Simulation summary

BaCu3Si2 (space group Cmcm) | revTPSS | atomic volume: 16.6 Å³ per atom
HoPtGe (space group Pnma) | r2SCAN | atomic volume: 19.0 Å³ per atom
Ta₃Co₅ (space group R-3m, #166) | r2SCAN | atomic volume: 13.2 Å³ per atom
Ga₈P₈Se₃₁S (space group P1, #1) | optB86b-vdW | atomic volume: 27.4 Å³ per atom
Cs₂₄Cr₇MoO₂₈ (space group P1, #1) | HSE06 | atomic volume: 24.1 Å³ per atom
UTi4N4 (space group I4/m) | r2SCAN | atomic volume: 11.7 Å³ per atom
antiperovskite Sr3SnO (space group Pm-3m) | HSEsol | atomic volume: 26.4 Å³ per atom
HfTa₃Ga₂ (space group Fmm2, #42) | r2SCAN | atomic volume: 17.3 Å³ per atom